{"compound": "hydroxylated α-cristobalite SiO₂(101) (single silanols, 4.9 OH/nm²)", "system": "gain peak (mostly the O-H stretch of hydrogen-bonded OH bonded to Si) in the infrared difference spectrum (after less before, reacting groups only, field normal to the surface, 20 cm-1 line width) of the step O-H* + SiMe2(NMe2)2 → O-SiMe(NMe2)2* + CH4, cell area 1.6 nm²", "method": "r²SCAN+rVV10", "remark": "such values missed their lab check in r2SCAN+rVV10; the product may have lower forms", "ν̃_harm [cm^-1]": 2673}
{"compound": "monoclinic HfO₂ (-111) surface after fluorination (18.3 × 10¹⁴ F atoms/cm²)", "system": "C atom (bonded to 3 H and C) of intact adsorbed EtOH, adsorbed at an areal density of 0.76/nm²", "method": "PBEsol ΔSCF on r²SCAN+rVV10 geometries", "remark": "not checked against measurements; the surface is metastable, as it has a lower form; a bond of the surface opens", "core-level C 1s binding-energy shift (relative to C bonded to 3 H and C in gaseous EtOH) [eV]": 0.25}
{"compound": "the gas-phase reaction MoOCl4 + cyclo[OSiH2OSiH2] → MoO(OSiH2OSiH2Cl)Cl3", "system": "second reactant: a molecular model of a siloxane ring of two Si; surface modeled: silica", "method": "transition-state theory with Eckart tunneling on r²SCAN-D4//ωB97X-D3(BJ)", "remark": "not checked against measurements; overstated, as the saddle lies below the reactants", "log₁₀ of the rate coefficient in cm³ molecule⁻¹ s⁻¹ at 100 °C in the high-pressure limit": -11.7, "log₁₀ of the rate coefficient in cm³ molecule⁻¹ s⁻¹ at 200 °C in the high-pressure limit": -12.3, "log₁₀ of the rate coefficient in cm³ molecule⁻¹ s⁻¹ at 300 °C in the high-pressure limit": -12.7, "log₁₀ of the rate coefficient in cm³ molecule⁻¹ s⁻¹ at 400 °C in the high-pressure limit": -12.9}
{"compound": "CoSi₂(001)/Pca2_1-HfO₂(001)/CoSi₂(001) junction in short circuit with Si termination of both electrodes", "system": "single-domain film of 8 cation layers, abrupt interfaces, fluorite CoSi₂ coherently strained to the film, cubic fluorite as the polarization reference", "method": "PBEsol in Quantum ESPRESSO on r²SCAN+rVV10 geometries", "remark": "not checked against measurements; the electrode is strained by up to 5.6%", "E_z in the film (+z along the out-of-plane polarization) [MV/cm]": -0.5}